DFT results

crystal, symmetry, case, theory, remark, result
hydroxylated hexagonal La2O3(0001) with a surface OH concentration of 10.0 × 10¹⁴ cm⁻², -, "surface O atom (bonded to 2 La, and to Hf of the adsorbate; 0.3 Å below the adsorbate-free surface's top heavy atom) beside the adsorbed product of the step O-H* + Hf(NMe2)4 → O-Hf(NMe2)3* + HNMe2, surface concentration Γ = 0.83 nm⁻²", r2SCAN ΔSCF on r2SCAN+rVV10 geometries, "its lab check passed, but had no case like this; one of several forms of this termination; the surface is metastable, as it has a lower form; the product may have lower forms; a little less sure, as it converged slowly", "O 1s binding energy (referenced to the vacuum level of the adsorbate-free surface, calibrated to one measured line) 532.33 eV"
the reaction CH3N* → CH3* + N* on Al-terminated RuAl(100), -, -, rev-vdW-DF2, this method missed its lab check, activation energy from the adsorbed reactant 1.76 eV
alpha-cristobalite SiO2(101) with a surface Cl concentration of 4.9 atoms nm⁻², -, "reaction Ru(tmm)(CO)3 → Ru(tmm)(CO)2* + CO (Ru(tmm)(CO)3 = tricarbonyl(trimethylenemethane)ruthenium), 1.63 nm² surface unit cell, gas-phase pressure of 10 Pa", transition-state theory on r2SCAN+rVV10, this method missed its lab check on sticking probabilities, "log10 of the net rate per site in s⁻¹ at 150 °C, for this reaction in the absence of competing ones -16.4; log10 of the net rate per site in s⁻¹ at 250 °C, for this reaction in the absence of competing ones -13.1; log10 of the net rate per site in s⁻¹ at 350 °C, for this reaction in the absence of competing ones -10.8; log10 of the net rate per site in s⁻¹ at 450 °C, for this reaction in the absence of competing ones -9.1"
bare TiN(100) slab, -, "reaction [C5H4N]* + Hf(NMe2)4 → NMe2* + [C5H4N]Hf(NMe2)3* (Hf(NMe2)4 = tetrakis(dimethylamido)hafnium) at a full inhibitor layer of pyridine (bound by pyridine → C5H4N* + ½ H2; 4.5 per nm²), less one molecule per cell,, supercell area of 1.78 nm²", r2SCAN+rVV10, "not checked against measurements; from a constrained structure, not a true saddle", E_TS relative to the separated reactants 2.51 eV
SiH3 on Si-precovered Ru(0001) (11.8 Si/nm²), -, A = 1.02 nm², r2SCAN+rVV10//rev-vdW-DF2, the same calculation in rev-vdW-DF2 missed its lab check on clean surfaces; the surface itself rearranges; the layer rearranges into a lower form than its reference, "ΔE_form (ref. SiH4(g) and H2(g)) -1.13 eV; change in adsorbate binding energy from the clean surface (positive = weakened, negative = strengthened) 1.85 eV"
β-Ga2O3, C2/m, "Al on Ga's site next to interstitial O, charge +1, spin 1/2, on the Ga site with 6 O at a mean 2.00 Å, about C1 symmetry, nucleus: O with 3 Ga at 1.84 to 1.94 Å, 2.61 Å from the atom with the most spin", hybrid DFT (HSE06), -, oxygen-17 hyperfine interaction tensor eigenvalue closest to zero -2.05 MHz; oxygen-17 hyperfine interaction tensor eigenvalue with the middle absolute value -2.30 MHz; ¹⁷O principal hyperfine coupling constant (largest in magnitude) -13.7 MHz; core contribution to the ¹⁷O Fermi contact term 2.87 MHz
a Si dangling bond (backed by three Si) near the interface of nitrided SiO2 on Si(001), -, 1.4 Å into the Si from interface 1, hybrid DFT (HSE06), one site in one model; this method failed its lab check, "E(0/-1) − E_V, with E_V of Si 0.82 eV"
Si, -, "niobium at a substitutional site (NbSi), charge state +1, Nb relaxed off-center", r2SCAN + T-matrix, not checked against measurements, phonon-scattering resonance frequency f_res 3.0 THz
gaseous NbOCl, -, name: chlorooxoniobium, PBE0-D3(BJ)//ωB97X-D3(BJ), "the singlet is spin-contaminated, so the true gap is probably about twice this", ΔE(triplet → singlet) excluding zero-point energy 0.30 eV
m-HfO2, -, "oxygen-site phosphorus (PO), 4e Wyckoff site, 3 Hf + 1 O neighbours, mean distance 2.19 Å, chemical potentials set to the elemental phases", rev-vdW-DF2 with HSE06 band edges, not checked against measurements, formation energy with the Fermi level at midgap 7.66 eV; favoured charge state with the Fermi energy at the middle of the band gap 1 e
gaseous Fe(dmamp)2, -, dmamp: 1-dimethylamino-2-methyl-2-propoxo, ωB97M-V//PBE0-D3(BJ), a ground state's spin is unsure, spin multiplicity of the lowest-energy spin state 5
[Ru(OH)2(H2O)4]+ in water, -, "octahedral coordination, spin doublet", ωB97M-V/SMD//B3LYP-D4 with no outer waters, -, IAO-derived charge on the ruthenium atom 1.33 e; mean q_IAO per H₂O ligand 0.18 e; mean IAO charge of the hydroxo ligands -0.52 e; charge of the most positive hydrogen atom in the intrinsic atomic orbital basis 0.440 e; Ru spin population 0.84